Computed values

Q: What does B2GP-PLYP-D3(BJ)//ωB97X-D3(BJ) give for the gas-phase dissociative electron attachment e⁻ + GaMe2(SH) → GaMe2⁻ + SH (remark: not checked against measurements)?
A: The 0 K thermochemical limit for the reaction is 2.88 eV.

Task: estimate the HSE06 result for La on Zr's site in a stack of orthorhombic Hf0.5Zr0.5O2 between W(001) electrodes with 6.0 more O per nm² (8.0 Å from the electrode's outer plane at interface 1, in the orthorhombic Hf0.5Zr0.5O2, at a site bonded to 7 O, 7.5×10¹³ per cm²) (remark: one site in one model; a hybrid's energy for a metal is a doubtful reference; not checked against measurements).
Answer: formation energy at the electrode Fermi level, referenced to dhcp La and hcp Zr 0.84 eV